Substitutional indium on the aluminum site (InAl) (site 1 of 6) in RhCu3Al6 (P3m1, no. 156) (1 of 18 replaced) was studied in optB88-vdW, where its density of states N(E) averaged over approximately EF ± 0.4 eV equals 0.197 states/eV per atom.